{"formula": "zinc blende GeSi", "sg": "F-43m, #216", "case": "I_{Ge}", "xc": "HSE06 hybrid DFT", "r_min(I–Si), charge state q = +2 [Å]": 2.70, "off-center distance of the I dopant, charge state +2 [Å]": 0.04, "r_min(I–Si), charge state q = +1 [Å]": 2.71, "off-center distance of the I dopant, charge state +1 [Å]": 0.11, "r_min(I–Si), charge state q = 0 [Å]": 2.67, "off-center distance of the I dopant, charge state 0 [Å]": 0.15}